Simulation summary

r²SCAN+rVV10 run on Q³ α-cristobalite SiO2(101) surface (4.9 SiOH nm⁻²), band of the symmetric N-C stretch of CH3 bonded to N (mixed with the torsion of OH bonded to Si; the lower in wavenumber of 2 such; one mode per cell) at the reacting site after the step O-SiMe3* + SiH(NMe2)3 → O-SiH(NMe2)2* + SiMe3(NMe2) (earlier: SiMe3(NMe2) binds at O-H and loses NMe2 as HNMe2), 1.6 nm² surface cell (remark: such values missed their lab check in r2SCAN+rVV10; the product may have lower forms) finished: harmonic vibrational frequency = 950 1/cm
DFT (PBEsol) run on hydroxylated α-Al2O3(0001) (15.3 bridging OH/nm²), band of the O-H stretch of hydrogen-bonded OH bonded to two Al and Ru (one mode per cell) at the reacting site after the step Ru(dmbd)(CO)3 → Ru(dmbd)(CO)2* + CO (dmbd = 2,3-dimethylbutadiene), 1.4 nm² surface cell (remark: not checked against measurements; the product may have lower forms) finished: integrated IR absorption intensity per cell, polarised along the surface normal = 24 km/mol
r2SCAN meta-GGA run on m-hafnium oxide, oxygen vacancy neighboring tungsten replacing hafnium (V_O–W_Hf), 3-fold Hf-coordinated O site, mean distance 2.08 Å, total magnetic moment 1 μB for q = +3 and 2 μB for q = +2 (remark: the spin is unsure; the pair isn't bound at some charges; this method missed its lab check) finished: (3+/2+) triple donor level above the valence band = 2.22 eV, (3+/2+) triple donor level below the conduction band = 2.37 eV
RPBE ΔSCF on r²SCAN+rVV10 geometries run on Pt(111)-(2×2) with 0.25 ML of O in fcc sites, surface Pt atom (bonded to 9 Pt, and to Cl of the adsorbate; 1.2 Å below the adsorbate-free surface's top heavy atom) beside reacted SiMe3Cl (split into C3H9Si (on O) and Cl (on Pt)), at a coverage of 0.94/nm² (remark: its lab check passed, but had no case like this; other products may be lower) finished: Pt 4f7/2 binding energy (referenced to the Fermi level, calibrated to one measured line) = 71.20 eV, Pt 4f7/2 binding energy shift relative to the substrate peak = 0.14 eV
LC-ωPBE-D3(BJ)/SMD//B3LYP-D4 run on the aqueous oxidation of the Si-H bond of SiH2(SiH3)-H (a cluster model of silicon) by peracetic acid, 3 further explicit waters, etchant at 1 mol/L, an alternative to the lowest path found, multistep oxidation (remark: this method missed its lab check) finished: activation free energy at 25 °C (largest rise from the reactants or any earlier minimum) = 161.3 kJ/mol
HSE06 on r²SCAN geometries run on a-GaZnO (Ga:Zn = 2:1), hydroxyl's H at interstitial H (charge +1) (remark: such values missed their lab check, which had only other elements; a learned potential made the glass; some sites include a lasting rearrangement of the glass) finished: ²H C_Q magnitude (mean of 32 sites) = 0.226 MHz, ²H C_Q magnitude (min. of 32 sites) = 0.105 MHz, largest absolute ²H quadrupole coupling constant C_Q among 32 sites = 0.295 MHz, variability (1 SD) in the magnitude of the ²H QCC (C_Q) across 32 sites = 0.050 MHz, magnitude of the ²H quadrupole coupling constant C_Q (e²qQ/h), mean of 12 sites whose O bonds to 2 Ga = 0.200 MHz, magnitude of the ²H NQCC C_Q, 10-site average for O–H groups bound through O to 1 Ga and 1 Zn = 0.248 MHz
HISS run on interstitial O near the interface of amorphous ZrO2 on amorphous Al2O3, 5.1 Å into the amorphous Al2O3 from interface 2, bonded to 2 O at charge +2, bonded to 3 Al at charge -2 (remark: one site in one model; a metastable level in HSE06; its depth differs with its charge; the same calculation in HSE06 missed its lab check) finished: defect level (+2/+1) above EV of a-ZrO2 = 1.65 eV
r²SCAN+rVV10 run on hexafluorobutadiene adsorbed on GaN(0001), with NH2 on three in four of the top Ga atoms and NH3 on the rest, molecularly adsorbed at 0.95 per nm² (remark: not checked against measurements; the slab has an unscreened polarization field; at best metastable, as a reacted form is lower in r2SCAN+rVV10) finished: adsorption energy E_ads (negative = exothermic) = -0.52 eV
r2SCAN meta-GGA run on amorphous Ga-Zn oxide (Ga:Zn = 5:1), O atom (neighbours Ga at 1.89 Å (which has 4 O), Ga at 1.94 Å (4 O), Zn at 2.01 Å (4 O); 2.6 Å from the defect) at an O vacancy with one H 2.3 Å away (charge 0; as H on metal; the missing O was bonded to 3 Ga; the metals nearest to the vacant site are Ga at 1.6 Å, Ga at 1.7 Å, Ga at 1.9 Å, Zn at 3.2 Å and Ga at 3.3 Å) (remark: a learned potential made the glass; this form is never the stable one in HSE06) finished: atomic s spin population ρs in the PAW sphere = 0.021 electrons, p component of the local spin magnetization in the PAW sphere = 0.084 electrons
r²SCAN with semicore states run on a-InZnO (In:Zn = 2:1), O atom (bonded to 2 In and 2 Zn at 2.04 to 2.31 Å), defect-free quenched configuration #7 (remark: such values missed their lab check; a learned potential made the glass) finished: ¹⁷O QCC (C_Q) = -2.95 MHz
harmonic transition-state theory on rev-vdW-DF2 run on reaction Ru(CH3)Cp(CO)2* → Ru(CH3)(CO)2* + (Cp)* on Ru(0001) precovered with 10.1 O per nm², supercell area of 1.59 nm² (remark: this method missed its lab check on clean surfaces' barriers; DFT didn't follow the whole path; may be too fast, as any rise to the separated fragments isn't counted) finished: log10 kf(200 °C) in s⁻¹ = -9.1, log10 kf(300 °C) in s⁻¹ = -4.9, log10 kf(400 °C) in s⁻¹ = -2.0, log10 of the probability of reaction per impinging gas molecule at 300 °C, provided the layer does not block it = -14.6
BEEF-vdW on rev-vdW-DF2 geometries run on (111) face of bare iridium, ordered monolayer of the phosphonic acid C8H19O3P (R-PO(OH)2 → RPO3* + H2, R = octyl), 4.49 molecules per square nanometre, with 2 in the computational cell (remark: not checked against measurements) finished: bare-surface work function Φ0 = 5.72 eV
r²SCAN (VASP) run on cadmium selenide (CdSe) (space group #186), (0001) intrinsic stacking fault of type I2 with an Na interstitial, charge state +1, relative to its most stable bulk site on the lower-energy side of the polar fault (remark: not checked against measurements; uncertain by about 0.01 eV from the potential step across the fault) finished: site energy at 1.3 Å from the fault center toward the cation face, next to 4 Cd and 6 Se = 0.285 eV, defect site energy at a distance of 1.3 Å from the central plane of the fault in the anion-face direction (coordination: 4 Se) = 0.296 eV, site energy at 2.2 Å from the fault center toward the cation face, next to 4 Se = 0.314 eV, E_site (2.2 Å from the fault midplane toward the anion face, neighbors: 4 Cd + 6 Se) = 0.264 eV, site energy at 5.2 Å from the fault center toward the cation face, next to 6 Se and 3 Cd = 0.054 eV, E_site (5.5 Å from the fault midplane toward the anion face, neighbors: 6 Se + 3 Cd) = 0.005 eV
RPBE on r²SCAN geometries run on monolayer hexagonal BN (h-BN), freestanding, one impact of a neutral 25 eV Ar atom, incident along the normal, on a line that passes 0.71 Å from B at the top and 0.73 Å from N at the top, slab at 0 K, at the moment of the greatest force on the projectile (remark: not checked against measurements; one trajectory, not a mean) finished: E_pot relative to the resting slab plus the isolated projectile = 12.22 eV
r2SCAN meta-GGA run on amorphous In-Zn oxide (In:Zn = 1:2), Zn atom (bonded to 4 O; to 5 O without the defect; 2.44 Å from the defect) at an O vacancy holding two H (charge +2; as one H on metal and a hydroxyl; the missing O was bonded to 2 In and 2 Zn; nearest metals In at 2.1 Å, Zn at 2.1 Å, Zn at 2.4 Å, In at 2.8 Å and Zn at 3.0 Å) (remark: such values missed their lab check; a learned potential made the glass) finished: ⁶⁷Zn C_Q = 32.2 MHz, quadrupole asymmetry parameter η = 0.40
TASK on r²SCAN geometries run on Na-doped ZnSe (F-43m, 6.25% of Zn sites substituted, 1.4×10²¹ cm⁻³), neutral dopants arranged periodically, fixed undoped r2SCAN cell, without spin-orbit interaction (remark: the same calculation in HSE06 missed its lab check) finished: calculated bandgap shift upon doping, measured between the host-like band edges = 0.122 eV
LDA on r²SCAN+rVV10 geometries run on freestanding (001)-oriented Hf0.5Zr0.5O2 thin film 6 cation layers thick, cut from the ferroelectric orthorhombic Pca2_1 phase, c polar axis, Hf and Zr ordered in alternate planes, 1×2 lateral cell, 2 pairs of OH⁻ (positive face) and H⁺ (negative face), 2 Sm at Hf sites plus 1 O vacancy per 53 Å² cell, dopants in the surface cation layer of the positive face (remark: the same calculation in r2SCAN+rVV10 missed its lab check; includes a lasting rearrangement of the host; the doped film is only metastable with the dopants in the middle; includes a rearrangement of a face with the dopants in the middle) finished: segregation energy from the film center, negative if favorable = -0.368 eV per Sm
r²SCAN+rVV10 run on Ti-site co-substituted BaTiO3 perovskite (1 Zn + 2 Nb, 8-f.u. cell), most favorable arrangement found, cell and ions relaxed, space group Cm (No. 8), referred to pseudo-cubic axes a ≤ b ≤ c (remark: not checked against measurements) finished: a-axis lattice constant = 4.027 Å, lattice constant b = 4.044 Å, c-axis lattice constant = 4.044 Å, Vf.u. = 65.86 Å³, mean octahedron–anion–octahedron bond angle = 173.8 °, largest cell-angle deviation Δθ_max from 90° = 0.2 °
DD-RSH-CAM run on trigonal lithium niobate, interstitial chromium (Cr_i) (remark: this charge state isn't settled) finished: nearest-neighbor Cr-O distance (charge state 0) = 1.94 Å
HISS run on HfZrO4 (space group Pc), Si on Hf's site, net spin 0 μB at charge 0 and 1 μB at charge -1, in a metastable form at charge -1 (remark: it has rearranged away from the named sites; from an extrapolated curve; such barriers missed their lab check, and real ones can be far lower) finished: Eb,n (classical, CC diagram, q = 0 before capture) = 0.04 eV, non-radiative electron-capture barrier by Marcus theory, starting from charge state 0 = 0.05 eV
r²SCAN ΔSCF on r²SCAN+rVV10 geometries run on AlN(0001), with three F for every four top Al atoms, surface F atom (bonded to Al; 0.3 Å below the adsorbate-free surface's top heavy atom) beside intact adsorbed CO, coverage 1.00 per nm² (remark: its lab check passed, but had no case like this; the slab has an unscreened polarization field; the slab's own field lowers the top's lines by roughly 0.55 eV against the substrate's; a bond of the surface opens) finished: F 1s core-level binding energy (CLBE, from the surface's pre-adsorption vacuum level, aligned to one measured peak) = 691.11 eV
LAK on r²SCAN geometries run on amorphous In-Ga-Zn oxide (In:Ga:Zn = 10:1:1), O atom (bonded to 2 In and 1 Ga at 1.82 to 2.16 Å), defect-free, quenched sample 5 (remark: such values missed their lab check; a learned potential made the glass) finished: ¹⁷O QCC (C_Q) = 4.76 MHz
r²SCAN+rVV10 on r²SCAN geometries run on an extra W atom in amorphous Ta3N5, mean over cells' lowest sites (remark: not checked against measurements; a learned potential made the glass; charge or spin leaves the guest in some cells; an electronic state is unsure) finished: (4+/2+) transition level above the valence band = 1.26 eV
r2SCAN meta-GGA run on amorphous In-Ga-Zn oxide (In:Ga:Zn = 1:2:1), O atom (bonded to 2 In, 1 Ga and 1 Zn; to 2 In and 1 Ga without the defect; 3.69 Å from the defect) at an O vacancy holding one H (charge +1; as H on metal; the missing O was bonded to 2 Ga and 1 Zn; nearest metals Ga at 1.7 Å, Zn at 2.2 Å, Ga at 2.9 Å, Ga at 3.0 Å and Zn at 3.3 Å) (remark: such values missed their lab check; a learned potential made the glass; includes a lasting rearrangement of the glass) finished: ¹⁷O QCC (C_Q) = 2.66 MHz, quadrupole asymmetry parameter η = 0.76
G0W0@ωB97X-D3(BJ)//ωB97X-D3(BJ) run on gaseous MoCpCl(CO)2, name: dicarbonylchloro(cyclopentadienyl)molybdenum (remark: not checked against measurements; a ground state's spin is unsure) finished: negative of the energy of occupied level 13 relative to vacuum, counted from the highest, degenerate levels grouped = 15.4 eV, negative of the energy of occupied level 14 relative to vacuum, counted from the highest, degenerate levels grouped = 16.0 eV, negative of the energy of occupied level 15 relative to vacuum, counted from the highest, degenerate levels grouped = 18.2 eV, negative of the energy of occupied level 16 relative to vacuum, counted from the highest, degenerate levels grouped = 18.5 eV, negative of the energy of occupied level 17 relative to vacuum, counted from the highest, degenerate levels grouped = 18.8 eV, negative of the energy of occupied level 18 relative to vacuum, counted from the highest, degenerate levels grouped = 19.0 eV
HSE06 on r²SCAN geometries run on low-density non-crystalline InGaZnO4 (mass density 5.24 g/cm³), hydroxyl's O at interstitial H (charge +1) (remark: such values missed their lab check; a learned potential made the glass; some sites aren't minima in HSE06; some sites include a lasting rearrangement of the glass) finished: absolute value of C_Q(¹⁷O), averaged over the 5 sites with 1 In + 1 Ga coordination = 6.67 MHz, site-averaged ¹⁷O quadrupolar coupling magnitude abs(C_Q) over 3 sites bonded to 3 Zn = 5.81 MHz
HSE06 hybrid DFT run on rhombohedral barium titanate, rhodium replacing titanium (Rh_Ti) finished: zero-phonon line for electron capture in charge state 0 = 2.72 eV, dFC (electron capture, initial charge state 0) = 0.94 eV, average vibrational quantum for electron capture by a centre of charge 0 = 73 meV, lower limit of the Huang-Rhys parameter for electron capture at q = 0 = 12.9, classical ΔEb for nonradiative electron capture at charge 0 = 0.84 eV, PL peak position for radiative electron capture by the 0 charge state = 1.78 eV
PBEsol on HSE06 geometries run on silicon (Si), interstitial lithium neighboring a platinum substitutional (Li_i–Pt_Si), charge 0, spin 1/2, about C1 symmetry, nucleus: Si with 3 Si at 2.35 to 2.38 Å, 1 Pt at 2.36 Å and 1 Li at 2.67 Å, 2.36 Å from the atom with the most spin (remark: the ground state is unsure; the isotropic part lacks core polarization) finished: ²⁹Si isotropic hf coupling (Axx + Ayy + Azz)/3 = -58.0 MHz, anisotropic ²⁹Si hyperfine constant b (A∥ = a + 2b) = -15.6 MHz
HSE06 hybrid DFT run on O_i near the a-HfO2/a-In2O3 interface, 1.7 Å into the amorphous HfO2 from interface 2, bonded to 2 In + 1 O at charge +2, bonded to 2 Hf + 1 In at charge -2 (remark: one site in one model; a metastable level; not converged with the cell's size; its depth differs with its charge; this method missed its lab check) finished: defect level (+1/0) above EV of a-HfO2 = 1.50 eV, (+1/0) charge transition level below the CBM of amorphous HfO2 = 4.05 eV
r²SCAN+rVV10 run on polar o-Hf0.5Zr0.5O2 with 6.25% of the cations replaced by Er and 1.56% of the O sites left vacant as compensation, film orientation (001), +2% biaxial strain, single quasi-random Hf15Zr15Er2O63 supercell, lowest unconstrained path located for switching 32 formula units (remark: not checked against measurements; the path passes a structure below both polar states; may be too low; its saddle is one of uniform reversal) finished: ferroelectric switching barrier = 12.3 meV per formula unit
HSE06 hybrid DFT run on monoclinic ZrO2 (space group P21/c), Cl on O's site next to N on O's site, charge +1, spin 1/2, on the O site with 3 Zr at a mean 2.09 Å and the O site with 3 Zr at a mean 2.09 Å, about C1 symmetry, nucleus: O with 3 Zr at 2.10 to 2.13 Å, 2.72 Å from the atom with the most spin (remark: this charge is never the stable one) finished: isotropic ¹⁷O HFCC = -17.9 MHz, A_dip(¹⁷O) (A∥ = A_iso + 2A_dip) = -6.24 MHz, ¹⁷O quadrupole coupling constant = 1.55 MHz, η = 0.84, spin-up minus spin-down electron count in the atom's Voronoi cell = 0.038 electrons, s contribution to the site's PAW-sphere spin magnetisation = 0.002 electrons
LAK on r²SCAN geometries run on a-InGaZnO (In:Ga:Zn = 1:1:2), O atom (bonded to 2 In and 2 Zn; 3.01 Å from the defect) at interstitial H (charge -1; as a hydroxyl; nearest metals Zn at 2.5 Å, Zn at 2.6 Å, Zn at 2.6 Å, Zn at 2.6 Å and In at 2.7 Å) (remark: such values missed their lab check; a learned potential made the glass; it may ionize in a larger cell; metals trap two of the electrons, and in HSE06 such forms are almost never as stable as charge +1; includes a lasting rearrangement of the glass) finished: ¹⁷O QCC (C_Q) = 1.88 MHz